DFT results

formula & symmetry & case & functional & result \\
\hline
antifluorite Mg$_{2}$Ge & Fm$\bar{3}$m & on the lattice of Mg2Si & DFT-PBEsol & average distance from each atom to its closest neighbor 2.738 Å; average distance from the Ge site to its 8 nearest neighbors 2.738 Å \\
intermetallic AgLi & I4$_{1}$/amd & on the lattice of AgAl & DFT-PBEsol & average distance from each atom to its closest neighbor 2.813 Å; average distance from the Li site to its 12 nearest neighbors 2.843 Å \\
half-Heusler TiCoSb & F$\bar{4}$3m & +2.4% biaxial strain in the (001) plane, other dimensions held & DFT-PBEsol & average distance from each atom to its closest neighbor 2.559 Å; shortest Sb–neighbor distance in the first coordination shell 2.559 Å; longest Sb–neighbour distance in the first coordination sphere 2.559 Å \\
L12 YIn$_{3}$ & - & -4.5% biaxial strain in the (001) plane, other dimensions held & DFT-PBEsol & average distance from each atom to its closest neighbor 3.083 Å; shortest In–neighbor distance in the first coordination shell 3.083 Å; longest In–neighbour distance in the first coordination sphere 3.156 Å \\